lutetium hafnate pyrochlore was studied in DFT (PBE), where its VRH shear modulus G equals 98.22 GPa, its modulus of elasticity (Hill average) equals 248.4 GPa, its C11 equals 326.2 GPa, its C12 equals 100.8 GPa and its C44 equals 89.60 GPa.

Hf5CN4 (#166) was studied in DFT (PBEsol), where its formation enthalpy equals -1.81 eV atom⁻¹.

YInN2 (#129) ((001) biaxial strain, ε = -0.75%) was studied in DFT (PBE), where its total energy per atom referenced to zero strain equals 1.248 meV per atom and its avg. in-plane stress (+ = tension) equals -1.979 GPa.

Within TPSS, a sheet of HfTi2Se6 is found to have a calculated VBM–CBM gap of 0.00 eV.

Al7Te10 (#155) ((10-10) biaxial strain, ε = -1%) was studied in DFT (PBEsol), where its total energy per atom referenced to zero strain equals 1.068 meV per atom and its avg. in-plane stress (+ = tension) equals -0.520 GPa.

Within WC+SOC, bcc elemental tin (#229) (under 0.5 GPa pressure) is found to have a density of states within about 0.4 eV of the Fermi energy of 0.597 states/eV per atom.

Within r²SCAN+SOC, Pd2AuAg (C2/m) (at 5 GPa) is found to have a DOS at EF of 0.516 states/eV per atom and an avg. Fermi velocity vF of 5.462 10⁵ m/s.

Within DFT (PBE), ordered HgSe0.5Te0.5 (#156) (at the lattice parameters of Cd2SeTe) is found to have a B0 of 42 GPa.